## Cd3S2Te (Imm2), (010) surface, 12.8 Å film
DFT (r2SCAN) results
EA: 4.18 eV